monoclinic HfO2 (P21/c), C on O's site next to Ti on Hf's site, charge +1, spin 1/2, on the O site with 3 Hf at a mean 2.08 Å, about C1 symmetry, nucleus: Hf with 6 O at 2.03 to 2.24 Å and 1 C at 2.68 Å, 2.68 Å from the atom with the most spin / HSE06 (remark: hardly checked against measurements for such a metal; this charge is never the stable one; the isotropic part lacks core polarization) / A$_{iso}$(¹⁷⁷Hf): 10.8 MHz / axial part (A∥ − A$_{iso}$)/2 of the ¹⁷⁷Hf hyperfine tensor: 1.73 MHz
ZrHfO$_{4}$ (Pc), nitrogen at the oxygen position neighboring magnesium at the hafnium position, polar orthorhombic phase, Hf and Zr in alternate (001) planes, charge +2, spin 1/2, on the O site with 2 Hf and 1 Zr at a mean 2.11 Å, about C1 symmetry, nucleus: Hf with 6 O at 2.06 to 2.24 Å and 1 N at 2.31 Å, 2.31 Å from the atom with the most spin / HSE06 (remark: the isotropic part lacks core polarization) / A$_{iso}$(¹⁷⁷Hf): -8.33 MHz / axial part (A∥ − A$_{iso}$)/2 of the ¹⁷⁷Hf hyperfine tensor: 0.93 MHz